Ca-Pt-Sn compound CaPtSn2 (space group Immm), (101) surface plane by r2SCAN meta-GGA -> work function Φ 3.49 eV
hafnium mercury nitride Hf3Hg2N2 (space group R-3m), (0001) surface plane by r2SCAN meta-GGA -> work function Φ 4.50 eV
Zr-W-Re compound Zr2W3Re (space group R-3m) by r2SCAN meta-GGA -> volume per atom 18.2 A^3/atom
neodymium scandium hafnium nitride NdSc7Hf8N16 (space group R-3m) by r2SCAN meta-GGA (remark: 4f moments left out) -> net magnetic moment μ 0.00 μB/atom